gaseous SiMe3(NHtBu), name: (tert-butylamino)trimethylsilane | binary-encounter-Bethe (BEB) theory on G0W0 levels//ωB97X-D3(BJ) (remark: this method missed its lab check) | total electron-impact ionization cross section at the peak 27.6 Å²